Simulation summary

S at the Σ9 symmetric tilt GB in bcc Mo with boundary plane (114) and tilt axis [1-10], interstitial, 4.75 solute atoms per nm² | LAK + Landauer transport (remark: the same calculation in r2SCAN missed its lab check on pure metals' clean boundaries; the solute changed the boundary's structure; may not be converged) | specific resistance added to the clean boundary's: 0.296 fΩ m² | specific resistance: 1.25 fΩ m² | mean electron reflection probability: 59.8 % | Landauer conductance per area: 0.4766 ×10¹⁵ S/m²
W on the Ni site at the Σ3 (112)[1-10] symmetric tilt grain boundary of CsCl-type NiAl, 1.24 solute atoms per nm² | r²SCAN + Landauer transport (remark: this method missed its lab check on pure metals' clean boundaries; may not be converged) | specific resistance added to the clean boundary's: 0.328 fΩ m² | specific resistance: 0.619 fΩ m² | mean electron reflection probability: 39.3 % | Landauer conductance per area: 0.6350 ×10¹⁵ S/m²
Mn at the (10-11)[1-210] symmetric tilt grain boundary in hcp Ru, substituting for Ru, 7.6 solute atoms per nm² | PBEsol + Landauer transport (remark: the same calculation in r2SCAN missed its lab check on pure metals' clean boundaries; the functionals differ widely on the added resistance; what a magnetic solute adds depends strongly on the functional; the functionals differ on the solute's moment; may not be converged) | specific resistance added to the clean boundary's: 0.069 fΩ m² | specific resistance: 0.352 fΩ m² | mean electron reflection probability: 36.3 % | Landauer conductance per area: 1.030 ×10¹⁵ S/m²
N at the Σ11 (113)[1-10] STGB in fcc Cu, interstitial, 4.72 solute atoms per nm² | PBEsol + Landauer transport (remark: the same calculation in r2SCAN missed its lab check on pure metals' clean boundaries; may not be converged) | specific resistance added to the clean boundary's: 0.694 fΩ m² | specific resistance: 0.759 fΩ m² | mean electron reflection probability: 46.3 % | Landauer conductance per area: 0.6100 ×10¹⁵ S/m²
Ti substituting for Si at the (011) twin boundary in C54 TiSi2, 3.53 solute atoms per nm², with a the shortest axis and c the longest | PBEsol + Landauer transport (remark: the same calculation in r2SCAN missed its lab check on pure metals' clean boundaries; may not be converged) | specific resistance added to the clean boundary's: 0.914 fΩ m² | specific resistance: 1.70 fΩ m² | mean electron reflection probability: 50.9 % | Landauer conductance per area: 0.2999 ×10¹⁵ S/m²
Ru substituting for Al at the Σ3 (112)[1-10] symmetric tilt grain boundary in CsCl-type RuAl, 2.29 solute atoms per nm² | PBEsol + Landauer transport (remark: the same calculation in r2SCAN missed its lab check on pure metals' clean boundaries; may not be converged) | specific resistance added to the clean boundary's: 0.455 fΩ m² | specific resistance: 1.08 fΩ m² | mean electron reflection probability: 59.6 % | Landauer conductance per area: 0.5529 ×10¹⁵ S/m²
interstitial C atom at the asymmetric Σ75 interface joining (3 -4 0) and (2 -11 10) faces of fcc Ir grains, 52.2° misorientation, site ranked 19 of 160 from the most stable by a learned potential, 0.9 solute atoms per nm² | PBEsol + Landauer transport (remark: the same calculation in r2SCAN missed its lab check on pure metals' clean boundaries) | specific resistance added to the clean boundary's: 0.025 fΩ m² | specific resistance: 0.598 fΩ m² | mean electron reflection probability (incident from the (3 -4 0) grain): 55.3 % | mean electron reflection probability (incident from the (2 -11 10) grain): 54.7 % | Landauer conductance per area: 0.9200 ×10¹⁵ S/m²
Si at the Σ5 (310)[001] symmetric tilt grain boundary of Rh (fcc), substituting for Rh, 1.09 solute atoms per nm² | PBEsol + Landauer transport (remark: the same calculation in r2SCAN missed its lab check on pure metals' clean boundaries; may not be converged) | specific resistance added to the clean boundary's: 0.003 fΩ m² | specific resistance: 0.546 fΩ m² | mean electron reflection probability: 56.2 % | Landauer conductance per area: 1.030 ×10¹⁵ S/m²
interstitial fluorine impurity at the (011) twin plane of NiSi (MnP prototype), 1.51 solute atoms per nm² | r²SCAN + Landauer transport (remark: this method missed its lab check on pure metals' clean boundaries; may not be converged) | specific resistance added to the clean boundary's: 0.48 fΩ m² | specific resistance: 2.32 fΩ m² | mean electron reflection probability: 56.7 % | Landauer conductance per area: 0.2440 ×10¹⁵ S/m²
interstitial C at the asymmetric 35.4° grain boundary (1 -4 1)/(-11 -4 5) (Σ27) in bcc W, site ranked 3 of 77 from the most stable by a learned potential, 0.78 solute atoms per nm² | PBEsol + Landauer transport (remark: the same calculation in r2SCAN missed its lab check on pure metals' clean boundaries; the solute changed the boundary's structure) | specific resistance added to the clean boundary's: 0.061 fΩ m² | specific resistance: 1.43 fΩ m² | mean electron reflection probability (incident from the (1 -4 1) grain): 57.7 % | mean electron reflection probability (incident from the (-11 -4 5) grain): 56.8 % | Landauer conductance per area: 0.4014 ×10¹⁵ S/m²